1. GaAlN2 in P3m1: PET-OMAD-S+D3(BJ) (machine-learned potential) E − E(Cm order, 56% unlike pairs) 2.830 meV/atom
2. ordered Mg0.5Zn0.5O in Cm, #8: MACE-MPA-0 (machine-learned potential) E − E(Cm order, 56% unlike pairs) 1.257 meV/atom
3. ordered In0.5Ga0.5As in Cm, #8, Cm-ordered, unlike-pair fraction 39%: PBEsol+D3(BJ) (remark: doubtful: it includes the strain energy of another functional's geometry) E − E(Cm order, 56% unlike pairs) 3.922 meV/atom